Crystal	Case	Functional	Remark	Transition level above valence band of 4H-SiC (+2/0) [eV]
O interstitial near the SiO$_{2}$/4H-SiC(11$\bar{2}$0) interface	z = 0.6 Å into a-SiO$_{2}$ (z = 0 at interface 1), nearest bonded atoms 2 Si at q = +2 and 2 Si at q = -2	TASK	one site in one model; the defect moves or rebonds away from this site; the same calculation in HSE06 missed its lab check	0.69